DFT results

reaction Pt(CH3)3(Cp)* → Pt(CH3)3* + (Cp)* on Si-terminated PtSi(011) (axes b < a < c) precovered with 5.7 Cl per nm², 1.58 nm² cell; rev-vdW-DF2 (remark: the surface itself rearranges; the layer rearranges into a higher form than its reference, and a lower one may exist; DFT didn't follow the whole path); length of the breaking Pt-C bond in the transition state 2.33 Å; transition-state imaginary-mode wavenumber with immobile slab atoms, sign dropped 40 cm⁻¹; net adsorbate charge at the transition state from Bader analysis 0.13 e; ZPE correction to E<sub>a</sub>,fwd 0.00 eV